Within HSE06//r2SCAN+rVV10, the reaction O(surface) + Cl2(g) → 2 Cl(surface) + 1/2 O2(g) on initially bare α-quartz SiO2(0001), closed by siloxane bridges, after replacing 7.0 O per nm² by 2 Cl each (1.44 nm² cell) (remark: not checked against measurements; a rebuilt layer, which a real surface needn't reach) is found to have an avg. reaction energy, zero to current coverage of 0.81 eV.